Calculated properties

crystal, case, method, remark, result
Ti-doped polar orthorhombic ZrO2 (Pca2₁) with Ti on 6.25% of cation sites, "uniform switching through the tetragonal structure, (111) film, ε_biax = -3%, one quasirandom Zr30Ti2O64 cell", r²SCAN+rVV10, -, volume per cation at the transition state 33.04 Å^3; computed band-gap energy (at the transition state) 3.36 eV
the gas-phase dissociative ionization e⁻ + InMe(SH) → InMe⁺ + SH + 2 e⁻, -, r²SCAN-D4//ωB97X-D3(BJ), not checked against measurements, minimum energy thermochemically required for the reaction at 0 K 9.24 eV
single gas-phase pair of neutral Cl and Y atoms, "lowest state found, referenced to the free atoms", scalar-relativistic PBE0, not checked against measurements, interaction potential at an internuclear distance of 0.5 Å 1248.5 eV; interaction potential at an internuclear distance of 0.6 Å 715.4 eV; interaction potential at an internuclear distance of 0.7 Å 447.0 eV; interaction potential at an internuclear distance of 0.8 Å 292.0 eV; interaction potential at an internuclear distance of 0.9 Å 192.3 eV; interaction potential at an internuclear distance of 1 Å 126.1 eV
β-Si3N4(0001) with 6.0 NH2 and 6.0 NH per nm², "reaction N-Hf(NH2)(NMe2)2* + NH3 → N-Hf(NH2)2(NMe2)* + HNMe2 (co-reactant's ligand exchange; following N-H* + Hf(NMe2)4 → N-Hf(NMe2)3* + HNMe2 and then N-Hf(NMe2)3* + NH3 → N-Hf(NH2)(NMe2)2* + HNMe2; the grafted Hf is bonded to one NH and one NH2 of the surface), 1.50 nm² cell", RPBE//r²SCAN+rVV10, not checked against measurements, "reactant adsorption energy (negative if bound) -0.21 eV; reaction energy after desorption of the gaseous product, relative to the separated reactants -0.32 eV; E_rxn at the most stable site found (separated products vs. separated reactants) -0.04 eV; ΔE_rxn from the separated reactants to the adsorbed products, prior to desorption 0.19 eV; product desorption energy -0.51 eV"